First-principles data

At the DFT-r2SCAN level, orthorhombic sodium silver chloride (Na₃Ag₂Cl₅) (Immm, no. 71) shows a compression modulus of 35 GPa.
According to PET-OMat-S (machine-learned potential), trigonal mercury zinc selenide (HgZnSe₂) (P3m1, no. 156) has a compression modulus of 47 GPa.
According to DFT-PBEsol, Ga3Al2PAs4 (R3m) has a compression modulus of 74 GPa.
At the DFT-PBE level, trigonal Hg₂SSe (P3m1, no. 156) shows a compression modulus of 46 GPa.